| formula | space group | method | result | lab value |
|---|---|---|---|---|
| CrAsO3 | P63mc | r2SCAN+U | formation energy per atom -1.8 eV/atom | - |
| Si2H6IBr | P21, monoclinic | r2SCAN+D4 | formation energy per atom -0.2 eV/atom | - |
| Mg2ReTcO6 | R3, rhombohedral | DFT (r2SCAN) | maximum on-site magnetic moment 1.53 μ_B; μ0M 0.00 T | - |
| In2Se2S | R3m | r2SCAN+rVV10 | density 5.30 g/cm^3; decomposition energy ΔEd (compound minus competing phases) 2 meV per atom; cohesive energy 3.46 eV/atom | - |
| BaV8O20 | P2, monoclinic | r2SCAN+U | cell volume per atom 16 Å^3/atom | - |
| NaMgF3 | R3c, rhombohedral | PBE0 | calculated minimum direct energy gap 9.82 eV; density 3.00 g/cm^3; decomposition energy ΔEd (compound minus competing phases) 8 meV per atom | NaMgF3 (neighborite, Pnma): density 3.058 g/cm³ (X-ray density) |
| V2H | Ibam, orthorhombic | DFT (r2SCAN) | calculated band-gap energy 0.0 eV | VH0.5 (alloy): band gap 0 eV (a metal, no gap) |
| BaSrIrH5 | P4/nmm | DFT (r2SCAN) | formation energy per atom -0.7 eV/atom | - |
| FeZn11Ga2 | C2/m, monoclinic | DFT (PBE) | total magnetic moment per atom 0.0 μ_B/atom | - |
| KSb4F13 | I-4 | DFT (r2SCAN) | total magnetic moment per atom 0.0 μ_B/atom | - |
| Li2NiFe3F12 | P2, monoclinic | r2SCAN+U | density 3.93 g/cm^3 | - |
| MnVO4 | C2/c | r2SCAN+U | calculated band-gap energy 1.4 eV | - |